Calculated properties

[PBEsol on HSE06 geometries] wurtzite ZnO in P63mc, Na-for-Zn substitution adjacent to a S-for-O substitution, charge 0, spin 1/2, about C3v symmetry, nucleus: Na with 4 O at 2.13 to 2.54 Å and 1 S at 2.60 Å, part of the defect, 2.6 Å from the atom with the most spin (remark: this charge is never the stable one; not a gapped ground state in this method; the isotropic part lacks core polarization): isotropic ²³Na hyperfine coupling a = -4.64 MHz, axial ²³Na hyperfine coupling b (A∥ = a + 2b) = 1.91 MHz
[DD-PBE0 on HSE06 geometries] MgO in Fm-3m, Li on Mg's site next to Na on Mg's site, charge -1, spin 1/2, about Cs symmetry, nucleus: Na with 6 O at 2.20 to 2.26 Å, part of the defect, 2.26 Å from the atom with the most spin (remark: HSE06, which gave the structure, may spread the hole too far; the isotropic part lacks core polarization): isotropic ²³Na hyperfine coupling a = -5.80 MHz, axial ²³Na hyperfine coupling b (A∥ = a + 2b) = 2.84 MHz
[PBEsol on HSE06 geometries] cubic diamond (C), Na on a lattice site, charge -2, spin 1/2, about C3v symmetry, nucleus: Na with 12 C at 1.86 to 2.57 Å, part of the defect, 1.86 Å from the atom with the most spin (remark: not a gapped ground state in this method; the isotropic part lacks core polarization): isotropic ²³Na hyperfine coupling a = -5.20 MHz, axial ²³Na hyperfine coupling b (A∥ = a + 2b) = 13.4 MHz